Simulation summary

gaseous Cr(CO)4(NMe3)⁺, quartet, cation of: tetracarbonyl(trimethylamine)chromium by ωB97X-D3(BJ) (remark: a ground state's spin is unsure) → central atom–ligand distance d(Cr–C) 2.016 Å, d(Cr–N) 2.196 Å, θ$_{min}$(C–Cr–C) 88 °, largest C–Cr–C bond angle 159 °, min ∠C-Cr-N 99 °, largest C–Cr–N bond angle 102 °